otherwise clean Si(001)-2×1, calculated in a cell of four dimers, reaction H* + H* → H2(g) (recombinative desorption) at the two atoms of one dimer (Si-H and Si-H), periodic surface cell, 1.18 nm²
functional: transition-state theory on r2SCAN+rVV10
remark: this method missed its lab check on barriers
log10 of the rate constant of crossing the barrier in s⁻¹ (400 °C): -4.5
log10 of the rate constant of crossing the barrier in s⁻¹ (600 °C): -0.4
log10 of the rate constant of crossing the barrier in s⁻¹ (800 °C): 2.2
log10 of the rate constant of crossing the barrier in s⁻¹ (1000 °C): 4.0

amorphous In-Ga-Zn-O (In:Ga:Zn = 3:1:2), O atom (neighbours Zn at 2.04 Å (which has 4 O), In at 2.07 Å (6 O), In at 2.24 Å (5 O), In at 2.29 Å (5 O); 2.71 Å from the defect) at an O vacancy (charge 0; the missing O was bonded to 3 In; nearest metals In at 1.3 Å, In at 1.9 Å, In at 2.6 Å, In at 3.6 Å and Zn at 3.8 Å)
functional: LAK ΔSCF on r2SCAN geometries
remark: not checked against measurements; a learned potential made the glass
core-level O 1s binding-energy shift (relative to its element's mean in the defect-free film): -0.24 eV

In-doped 4H-SiC (P6₃mc, 1.3×10²¹ cm⁻³, 2.78% of C sites substituted), neutral dopants periodically arranged on hexagonal sites (4 Si neighbors, symmetry 3m), undoped lattice constants from r2SCAN, SOC omitted
functional: r²SCAN
remark: not checked against measurements; another form is close in energy, and other methods may prefer it
shift of the valence band edge on doping (aligned at the host's cores): -0.180 eV
spectral weight kept by the valence band edge: 80 %
share of the valence band edge on In: 0.7 %
spin splitting of the valence band edge (minority minus majority): 0.008 eV
shift of the conduction band edge on doping (aligned at the host's cores): 0.007 eV
spectral weight kept by the conduction band edge: 87 %

adlayer of HfCp on Hf/N-terminated HfN(100), cell cross-section 1.03 nm^2
functional: rev-vdW-DF2
remark: not checked against measurements; the program warned about an electronic state
mean formation energy per adsorbate (4.9 per nm², against Hf(s), CH4(g) and H2(g)): 4.60 eV

wurtzite Al0.67Sc0.33N with Y on 2.08% of the cation sites, stress-free, one quasi-random Al31Sc16YN48 cell, uniform polarization reversal through the layered hexagonal structure
functional: LDA
remark: not checked against measurements
switching barrier: 50.9 meV per formula unit
energy of the reversed state relative to the start, with the dopants left in place: 4.6 meV per formula unit

F on O's site in amorphous InGaZnO4 (cooled at 3 K/ps), at an O site originally bonded to Zn at 1.97 Å, In at 2.10 Å, In at 2.27 Å, In at 2.45 Å, Fermi level at the conduction band minimum, against ½F2 and ½O2
functional: HISS
remark: a learned potential made the glass; not checked against measurements; one site in one model
formation energy (charge +1): -0.91 eV

MoF6 adsorbed on hydroxylated hexagonal La2O3(0001), with 10.0 OH per nm², coverage 0.83 per nm², intact
functional: r2SCAN+rVV10
remark: one of several forms of this termination; the surface is metastable, as it has a lower form; a bond of the surface opens
deformation energy of the surface: 3.07 eV
deformation energy of the adsorbate: 3.79 eV
interaction energy of the deformed adsorbate and surface: -10.45 eV
nonlocal dispersion term of the adsorption energy: -0.44 eV

hexagonal GaAu2Mg (P63/mmc), monocrystalline, zero surface specularity, mean over crystallographic orientations
functional: RPBE + a Boltzmann size-effect model
remark: not checked against measurements; its bulk resistivity comes from a calculation that missed its lab check
thin-film resistivity at 295 K (5 nm thick): 33.9 μΩ cm
thin-film resistivity at 295 K (10 nm thick): 25.0 μΩ cm
thin-film resistivity at 295 K (20 nm thick): 20.2 μΩ cm
thin-film resistivity at 295 K (50 nm thick): 17.2 μΩ cm

hexagonal tantalum(III) nitride (P-6m2), bound B–vacancy pair, with the vacancy on the Ta site,, B with 2 N neighbors, incl. vacancy formation, μ_B from α-B, μ_Ta from elemental Ta
functional: r²SCAN
remark: not checked against measurements
solution energy (without zero-point energy): 5.12 eV

two-atom system of uncharged Li and Pd in free space, lowest potential curve found, separated-atom asymptote set to zero
functional: scalar-relativistic ωB97M-V
remark: not checked against measurements
interaction energy (0.35 Å apart): 818.9 eV
interaction energy (0.4 Å apart): 573.3 eV
interaction energy (0.45 Å apart): 410.4 eV
interaction energy (0.5 Å apart): 300.6 eV
interaction energy (0.6 Å apart): 171.1 eV
interaction energy (0.7 Å apart): 102.6 eV

Sc3Ni4Ge4 (Immm), r2SCAN structure, axes a < b < c
functional: r2SCAN+SOC
mean Fermi velocity: 3.30 ×10⁵ m/s

amorphous Si3N4 with 4.3 NH2 and 4.3 NH per 100 Å² of surface, Hf(NO3)4 adsorbed on a full inhibitor layer of acetic acid (bound by AcOH + NH2* → C2H3O2* + NH3; 4.3 per nm²), less one molecule per cell,, supercell area 1.16 nm², p_gas = 10 Pa
functional: transition-state theory on HSE06-D3(BJ)//r2SCAN+rVV10
remark: not checked against measurements; one patch of a glass that a learned potential made; the slab has a lower form; with estimated vibrations
log10 of the equilibrium fractional coverage by the intact molecule, ignoring reactions (250 °C): -5.5

4H-carborundum, substitutional S impurity at the C site (S_C), Wyckoff position 2b, coordinated by 4 Si at an average distance of 1.88 Å, chemical potentials referenced to the elemental phases (Δμ_i = 0)
functional: rev-vdW-DF2 with HSE06 band edges
remark: not converged with the cell's size; not checked against measurements
formation energy with Fermi level in mid gap: 1.99 eV
most stable charge with Fermi level in mid gap: 2 e

uncovered Cu(111) surface, reaction MoO2Cl2 → MoO2Cl* + Cl* (dissociative adsorption), periodic surface cell, 0.88 nm²
functional: r2SCAN+rVV10
remark: this method missed its lab check on barriers; a barrierless path may exist; a higher saddle may lie on the way; the saddle covers only a later part of the step
activation barrier (from the start of the path): 0.37 eV
transition-state energy (relative to the separated reactants): -1.44 eV
reverse barrier: 0.39 eV
overall barrier (largest rise from any state to a later one): 0.37 eV

TaCl5 adsorbed on fluorinated monoclinic HfO2(001), with 7.6 bridging F per nm², coverage 0.95 per nm², intact
functional: HSE06-D3//r2SCAN+rVV10
remark: not checked against measurements; one of several forms of this termination; the surface is metastable, as it has a lower form
adsorption energy (negative if bound): -2.07 eV

amorphous In-Ga-Zn-O (In:Ga:Zn = 1:2:1), Zn atom (bonded to 5 O at 1.96 to 2.19 Å), pristine, quenched model 2
functional: HSE06 on r2SCAN geometries
remark: such values missed their lab check; a learned potential made the glass
quadrupole coupling C_Q of ⁶⁷Zn: -23.9 MHz

interstitial H near the interface of amorphous HfO2 on amorphous InGa3Zn2O8, 0.9 Å into the amorphous InGa3Zn2O8 from interface 2, bonded to 1 O at charge +1, bonded to 1 Hf + 2 Zn at charge -1
functional: r²SCAN
remark: one site in one model; shallow levels aren't counted
stable charge across the gap of amorphous InGa3Zn2O8: 1 e

gaseous SeS, name: selenium monosulfide
functional: ωB97M-V//ωB97X-D3(BJ)
Se 4p share of the extra electron's orbital in the relaxed anion: 53 %
S 3p share of the extra electron's orbital in the relaxed anion: 45 %
root-mean-square radius of the extra electron's orbital in the relaxed anion: 1.9 Å

RhHCl + Cl⁻ channel of DEA to gaseous RhHCl2
functional: ωB97M-V//ωB97X-D3(BJ)
remark: not checked against measurements; a ground state's spin is unsure
thermochemical threshold energy at 0 K: -0.74 eV

methyl-functionalized amorphous SiO2 (model of SiOCH) with 2.8 Si-CH3/nm² and 1.4 OH/nm², reaction O-H* + CoCp(CO)2 → O-Co(CO)2* + CpH (CoCp(CO)2 = dicarbonyl(cyclopentadienyl)cobalt) at a full inhibitor layer of bis(dimethylamino)dimethylsilane (bound by SiMe2(NMe2)2 + H* → SiC4H12N* + C2H7N; 0.7 per nm²), supercell area 1.45 nm², p_gas = 10 Pa
functional: transition-state theory on HSE06-D3(BJ)//r2SCAN+rVV10
remark: not checked against measurements; one patch of a glass that a learned potential made; the slab may have a lower form; with estimated vibrations
log10 of the net rate per site in s⁻¹, ignoring competing reactions (150 °C): -19.0
log10 of the net rate per site in s⁻¹, ignoring competing reactions (250 °C): -15.3
log10 of the net rate per site in s⁻¹, ignoring competing reactions (350 °C): -13.0

the aqueous oxidation of the Ge-Si bond of Ge(SiH3)(OH)2-SiH3 (a cluster model of SiGe) by HOCl, 3 further explicit waters, etchant at 1 mol/L, multistep oxidation
functional: ωB97M-V/SMD//B3LYP-D4
remark: this method missed its lab check; ωB97M-V's barriers for Ge and SiGe are far above those from measured etch rates
gas-phase electronic part of the Gibbs energy barrier at 25 °C: -10.8 kJ/mol
continuum solvation part of the Gibbs energy barrier at 25 °C: 13.7 kJ/mol
zero-point part of the Gibbs energy barrier at 25 °C: 7.0 kJ/mol
thermal enthalpy part of the Gibbs energy barrier at 25 °C: -1.7 kJ/mol
entropic (-TΔS) part of the Gibbs energy barrier at 25 °C: 57.4 kJ/mol

F-precovered Ru(0001) (11.8 × 10¹⁴ F cm⁻²): N2* → 2 N*, cell cross-section 1.02 nm^2
functional: RPBE//rev-vdW-DF2
remark: the reactant is unbound in this method, so this means little
activation barrier from the adsorbed reactant: 4.16 eV

wurtzite Al0.75Sc0.25N with 8.33% B on the cation sublattice, cell and ions relaxed to zero stress, single Al32Sc12B4N48 SQS cell
functional: r2SCAN+rVV10
mean Born effective charge of Al (perpendicular to c): 2.62 e
mean Born effective charge of Al (along c): 2.76 e
mean Born effective charge of B (perpendicular to c): 2.18 e
mean Born effective charge of B (along c): 2.66 e
mean Born effective charge of Sc (perpendicular to c): 3.05 e
mean Born effective charge of Sc (along c): 3.25 e

an adlayer of chd on Ir(111), 1.03 nm² cell, chd: 1,3-cyclohexadiene
functional: optB88-vdW//rev-vdW-DF2
remark: not checked against measurements; at best metastable in rev-vdW-DF2; a forced packing, past saturation
mean adsorption energy per adsorbate (negative if bound) (3.9 per nm²): -1.24 eV